First-principles data

r²SCAN+rVV10 run on clean (001) face of TiSi₂ in the C54 structure, O atom (bonded to 2 Si and Ti of the surface) of reacted O2 (split into 2 × O (on Si and Ti)), adsorbate coverage of 0.64 per nm² (remark: the thin slab distorts; the surface is metastable, as it has a lower form; other products may be lower) finished: length of the shortest bond from oxygen to surface silicon = 1.74 Å, d_max(O–Si_surf) = 1.77 Å, O–Ti bond length to the surface = 2.08 Å, height along the surface normal, measured from the adsorbate-free slab's topmost heavy atom = 0.8 Å
r²SCAN+rVV10 run on amorphous SiO2 with 4.1 Si-CH3 per nm², surface O atom (bonded to 2 Si, and to Hf of the adsorbate; 1.5 Å below the adsorbate-free surface's top heavy atom; one of 2 alike) beside intact adsorbed HfBr4, coverage 0.69 per nm² (remark: one small patch, and a learned potential made the glass) finished: shortest O–Si bond length = 1.63 Å, max. O-Si bond distance = 1.66 Å, oxygen–hafnium bond distance to the adsorbate = 2.35 Å